## BaSbAs [P3m1]
PET-OMAD-S (machine-learned potential) results
remark: doubtful
lowest optical phonon at the zone centre (negative if imaginary): 38.65 cm⁻¹

## Pd3Se2 [Cmcm]
PBEsol results
lowest optical phonon at the zone centre (negative if imaginary): 44.02 cm⁻¹

## NiAgCu2Al6 [Cm]
PBEsol results
lowest optical phonon at the zone centre (negative if imaginary): 94.43 cm⁻¹

## Ag3PdLa4 [P4/mmm]
PET-OMat-S (machine-learned potential) results
lowest optical phonon at the zone centre (negative if imaginary): 21.31 cm⁻¹

## Sr2Ag [C2/m]
PBEsol results
lowest optical phonon at the zone centre (negative if imaginary): 55.08 cm⁻¹

## ZnRhY [P-62m]
MACE-MPA-0 (machine-learned potential) results
lowest optical phonon at the zone centre (negative if imaginary): 77.13 cm⁻¹

## Mn3V2Ta [P4/mmm]
PBEsol results
lowest optical phonon at the zone centre (negative if imaginary): 101.7 cm⁻¹

## CrTiC [R3m]
MACE-MPA-0 (machine-learned potential) results
lowest optical phonon at the zone centre (negative if imaginary): 200.3 cm⁻¹

## Ti2TaC2N [P-3m1]
MACE-MPA-0 (machine-learned potential) results
lowest optical phonon at the zone centre (negative if imaginary): 135.4 cm⁻¹

## YAuSi [Pnma]
SevenNet-0 (machine-learned potential) results
lowest optical phonon at the zone centre (negative if imaginary): 44.50 cm⁻¹

## MoW2TaN4 [P-6m2]
PET-OMat-S (machine-learned potential) results
lowest optical phonon at the zone centre (negative if imaginary): 84.01 cm⁻¹

## Y4RuCu3 [P4/mmm]
PET-OMat-S (machine-learned potential) results
lowest optical phonon at the zone centre (negative if imaginary): 53.13 cm⁻¹

## SiSTe [P21/c]
rev-vdW-DF2 results
lowest optical phonon at the zone centre (negative if imaginary): 41.84 cm⁻¹

## Si3C2Ge [Pmn21]
PET-MAD-S 1.6 (machine-learned potential) results
lowest optical phonon at the zone centre (negative if imaginary): 111.9 cm⁻¹

## Co3Fe [I4/mmm]
MEAM (force field) results
lowest optical phonon at the zone centre (negative if imaginary): 140.4 cm⁻¹

## Y2O2BrI [P4mm]
MACE-MPA-0+D3(BJ) (machine-learned potential) results
remark: doubtful: it relaxed to a cell whose proportions differ from the given one's by over 8%
lowest optical phonon at the zone centre (negative if imaginary): 71.78 cm⁻¹

## Rb2CdFCl3 [Immm]
PET-MAD-S 1.6 (machine-learned potential) results
lowest optical phonon at the zone centre (negative if imaginary): 19.66 cm⁻¹

## Sn4Cu2Ag [R-3m]
PET-MAD-S 1.6 (machine-learned potential) results
lowest optical phonon at the zone centre (negative if imaginary): 57.38 cm⁻¹

## Ta2Y2C3 [C2/m]
PBEsol results
lowest optical phonon at the zone centre (negative if imaginary): 120.8 cm⁻¹

## Al3GaInAs5 [Cm]
PET-OMAD-S (machine-learned potential) results
lowest optical phonon at the zone centre (negative if imaginary): 51.14 cm⁻¹

## Tl2MgSiSe4 [I-42m]
PBEsol results
lowest optical phonon at the zone centre (negative if imaginary): 22.66 cm⁻¹

## GaIn4AsSb4 [Imm2]
PBEsol results
lowest optical phonon at the zone centre (negative if imaginary): 32.67 cm⁻¹

## Sn2PbSSe2 [I4/mmm]
PET-OMat-S (machine-learned potential) results
lowest optical phonon at the zone centre (negative if imaginary): -46.25 cm⁻¹

## Cu4Ni5 [I4/mmm]
MACE-MPA-0 (machine-learned potential) results
lowest optical phonon at the zone centre (negative if imaginary): 147.1 cm⁻¹